Calculated properties

Crystal & Space group & Theory & Remark & net spin moment [μB/atom] \\
\hline
TbBi$_2$O$_4$Cl & P4/mmm & r2SCAN+D4 & 4f moments left out & 0.0 \\
BaGdCuO$_2$(BO$_3$) & P4bm & r2SCAN & the magnetic order is undecided & 0.0 \\
CaGe(PO$_4$)$_2$ & C2/c & r2SCAN+rVV10 & - & 0.0 \\
MgPt$_5$Ge & P4/mmm & r2SCAN & - & 0.0 \\
Ag$_8$Mg$_3$Ga$_4$WF$_{28}$ & P1 & HSEsol & - & 0.0 \\
TlTaBr$_3$Cl$_3$ & R3m & r2SCAN+rVV10 & - & 0.0 \\
PtVO4 & Cmmm & r2SCAN & - & 0.0 \\
AgCd$_2$GaSe$_2$S$_2$ & Fmm2 & r2SCAN+rVV10 & - & 0.0 \\
Bi24OsSb7S48 & P1 & r2SCAN+rVV10 & the magnetic order is undecided & 0.0 \\
Mg9V10O24 & P-1 & r2SCAN+U & - & 0.0 \\
2H delafossite AgInO$_2$ & - & r2SCAN & - & 0.0 \\
KLi$_2$PSe$_4$ & I-42m & r2SCAN+rVV10 & - & 0.0 \\